Task: estimate the PBE result for IrCu (space group P4/mmm, tetragonal) (same cell size and shape as AlCu).
Answer: mean density of states in a window of roughly ±0.2 eV centred on EF 1.573 states/eV per atom, ⟨vF⟩ 3.192 10⁵ m/s, spin polarisation of the electronic states near the Fermi level -2.69 %, max. atomic spin moment ms 0.417 μ_B, Drude ħω_p (rms average over x, y and z) 6.850 eV and in-plane Drude plasma frequency 7.174 eV

Task: estimate the HSEsol result for Y2Al3BN6 (space group Cm) (at 1.5 GPa).
Answer: computed lowest direct bandgap 3.392 eV

Task: estimate the LDA result for Mn₂Ni₄ZnGe (space group C2/m, monoclinic) (uniaxially strained by +2.4% along [001]).
Answer: net magnetization 1.0 μB/atom

Task: estimate the PBEsol result for ordered In₀.₇₅Ga₀.₂₅P₀.₇₅As₀.₂₅ (space group Pmm2, orthorhombic) ((001) in-plane biaxial strain of +1.2%).
Answer: d_max from In to its first coordination shell 2.615 Å and out-of-plane strain ε⊥ for the (001) orientation -1.298 %

Task: estimate the PBE result for ordered Si₀.₅Ge₀.₅ (space group P6̄m2, hexagonal).
Answer: volume per atom 22 Å3/atom

As measured, AlN (wurtzite, P63mc) has a bulk modulus of 220 GPa.
Q: What does PBEsol give for zinc blende aluminium nitride?
A: The K0 is 201 GPa.

Experimentally, unstrained RbCdF3 (cubic perovskite, Pm-3m) has a longitudinal speed of sound of 4.387 km/s (298 K, Hill average of single-crystal elastic constants, ultrasonic pulse). Experimentally, unstrained RbCdF3 (perovskite (cubic), Pm-3m) has a Poisson's ratio of 0.316 (298 K, Hill average from single-crystal constants, ultrasonic pulse), a transverse speed of sound of 2.274 km/s (298 K, Hill average from single-crystal constants, ultrasonic pulse) and a Debye temperature of 294.5 K (298 K, from elastic constants, from room-temperature elastic constants, Hill average).
Task: estimate the PBEsol result for RbCdF3 (space group Pm-3m) (on the lattice of RbMnF3).
Answer: Voigt-Reuss-Hill Poisson ratio ν_VRH 0.379, longitudinal wave velocity of the polycrystalline aggregate 5.332 km s⁻¹, polycrystalline transverse sound velocity 2.356 km s⁻¹ and θD from elastic constants 321.8 K

Task: estimate the MACE-MPA-0 (machine-learned potential) result for CrFePtNi (space group Pmm2, orthorhombic) ((100) in-plane biaxial strain of +0.75%).
Answer: strain energy Es 1.450 meV/atom and average in-plane normal stress (+ tensile, − compressive) 2.396 GPa

Task: estimate the AM05 result for Mn₂GaSi (space group Pmn2₁, orthorhombic) (AFM, alternating (100) planes).
Answer: net magnetization 0.0 μB/atom

As measured, NbC (Fm-3m) has a bulk modulus of 320 GPa (298 K, isothermal).
Task: estimate the PBE result for rock-salt NbC (space group Fm-3m).
Answer: K0 301 GPa

Q: What does PET-OMat-S (machine-learned potential) give for TiPdSi2 (space group Pmmm)?
A: The K0 is 143 GPa.

Q: What does r2SCAN give for RhTi₅Al₆ (space group P4/mmm, tetragonal)?
A: The volume per atom is 16 Å3/atom.

Task: estimate the PBEsol result for an atomically thin sheet of ordered GaTe₀.₅Se₀.₂₅S₀.₂₅ (remark: doubtful).
Answer: ionisation energy 4.9 eV

Task: estimate the r2SCAN result for CdInAlO₄ (space group R3m, rhombohedral) (under 10 GPa pressure).
Answer: computed electronic band gap 1.6 eV

Q: What does PBE give for HfNb₃C₂N₂ (space group P6̄m2, hexagonal)?
A: The D_calc is 9.399 g/cm³, the average nearest-neighbour interatomic distance is 2.227 Å, the lattice parameter a is 3.090 Å, the unit-cell parameter c is 10.88 Å and the ⟨dNN⟩ (Hf site, 6-fold coordination) is 2.244 Å.

Task: estimate the LDA result for PbSbAsO₆ (space group P312, trigonal).
Answer: effective mass of electrons 0.36 m_0